Computed values

| Compound | Case | Method | Remark | Result |
|---|---|---|---|---|
| methyl-terminated amorphous SiO2 with residual OH (2.8 Si-CH3 and 1.4 OH per nm²), a model of SiOCH | reaction Ru(acac)2(CO)2 → Ru(acac)2(CO)* + CO (Ru(acac)2(CO)2 = bis(acetylacetonato)dicarbonylruthenium) at a full inhibitor layer of (dimethylamino)trimethylsilane (bound by SiMe3(NMe2) + H* → SiC3H9* + C2H7N; 0.7 per nm²), 1.45 nm² cell, gas at 10 Pa | transition-state theory on rev-vdW-DF2//r2SCAN+rVV10 | not checked against measurements; one patch of a glass that a learned potential made; the slab may have a lower form; with estimated vibrations | log k (base 10, k in s⁻¹) for the surface reaction from the adsorbed state at 250 °C -9.8 |
| a-Si3N4 surface bearing 4.3 NH2 groups and 4.3 NH groups per nm² | reaction Ru(dmbd)(CO)3 → RuC9H10O3(NH2)* (in which the surface's Si-N bond parts, with what it took from the surface in brackets; Ru(dmbd)(CO)3 = tricarbonyl(2,3-dimethylbutadiene)ruthenium) at a full inhibitor layer of butanal (bound by butanal → C4H8O*; 0.9 per nm²), 1.16 nm² cell, gas at 10 Pa | transition-state theory on optB88-vdW//r2SCAN+rVV10 | not checked against measurements; its edge-sharing tetrahedra may be unusually reactive; one patch of a glass that a learned potential made; the slab has a lower form; with estimated vibrations | log k (base 10, k in s⁻¹) for the surface reaction from the adsorbed state at 250 °C -2.2 |
| amorphous Al2O3 with 7.2 OH per 100 Å² of surface | reaction O-H* + MoCl5 → O-MoCl4* + HCl at a full inhibitor layer of methanethiol (bound by MeSH + OH* → CH3S* + H2O; 4.5 per nm²), less one molecule per cell,, 1.11 nm² cell, gas at 10 Pa | transition-state theory on optB88-vdW//r2SCAN+rVV10 | not checked against measurements; an unconfirmed saddle; one patch of a glass that a learned potential made; the slab has a lower form; with estimated vibrations | log k (base 10, k in s⁻¹) for the surface reaction from the adsorbed state at 400 °C -2.5 |
| amorphous HfO2 with 6.7 OH per nm² | reaction O-[C3H9Si]* + HfCp(NMe2)3 → O-Hf(C5H5)(NMe2)2* + [C3H9Si]NMe2 (HfCp(NMe2)3 = (cyclopentadienyl)tris(dimethylamido)hafnium) at a full inhibitor layer of (dimethylamino)trimethylsilane (bound by SiMe3(NMe2) + H* → SiC3H9* + C2H7N; 2.5 per nm²), 1.19 nm² cell, gas at 10 Pa | transition-state theory on HSE06-D3(BJ)//r2SCAN+rVV10 | not checked against measurements; a higher saddle may lie on the way; from a constrained structure, not a true saddle; one patch of a glass that a learned potential made; the true top may be higher; with estimated vibrations | log k (base 10, k in s⁻¹) for the surface reaction from the adsorbed state at 250 °C -17.3 |
| clean (110) surface of tungsten | reaction MeSO3H → CH3O3S* + H* (by C-H scission; MeSO3H = methanesulfonic acid), 1.13 nm² cell, gas at 10 Pa | transition-state theory on optB88-vdW//r2SCAN+rVV10 | r2SCAN+rVV10 missed its lab check on sticking probabilities; a lower path may exist; a lower, reacted state exists; with estimated vibrations | log k (base 10, k in s⁻¹) for the surface reaction from the adsorbed state at 250 °C 5.9 |
| clean (0001) surface of ruthenium | reaction Ru(C6H6)(chd) → C12H13Ru* + H* (by C-H scission; Ru(C6H6)(chd) = (benzene)(1,3-cyclohexadiene)ruthenium) at a full inhibitor layer of butanethiol (bound by BuSH → C4H9S* + ½ H2; 5.7 per nm²), 1.57 nm² cell, gas at 10 Pa | transition-state theory on optB88-vdW//r2SCAN+rVV10 | not checked against measurements; a surface atom is drawn up, over an unknown barrier; from a constrained structure, not a true saddle; with estimated vibrations | log k (base 10, k in s⁻¹) for the surface reaction from the adsorbed state at 250 °C -53.1 |